DFT results

1. an intermediate of the gas-phase ligand exchange HfHI3 + BH3 → HfH2I2 + BH2I, singlet, with both the old and the new bonds: ωB97X-D3(BJ) interatomic distance R(Hf-I) for the bond cleaved during the reaction 2.83 Å, bond order (Mayer) of the Hf–I bond broken on going from reactants to products 0.66, interatomic distance R(B-H) for the bond cleaved during the reaction 1.24 Å, bond order (Mayer) of the B–H bond broken on going from reactants to products 0.72, separation of the hafnium and hydrogen atoms between which the reaction forms a bond 2.15 Å, Hf–H Mayer BO (bond made in the reaction) 0.24
2. gas-phase reaction HfCl2I2 + HI → HfClI3 + HCl: ωB97X-D3(BJ) new Hf–I bond length in the first product 2.64 Å, Mayer bond index for the Hf-I bond formed in the first product 1.24, Hirshfeld partial charge on the Hf atom of the first product 0.45 e, length of the newly formed H–Cl bond in the second product 1.28 Å, Mayer bond order between the newly bonded H and Cl atoms in the second product 0.99